Simulation summary

At the DFT (PBEsol) level, randomly distributed Nb vacancies in tetragonal intermetallic Al₃Nb in I4/mmm, No. 139 (tetragonal D022, Nb-site defect fraction 25%, equivalent to 6.2 in every 100 lattice sites) shows a DOS at EF of 0.27 states/(eV atom).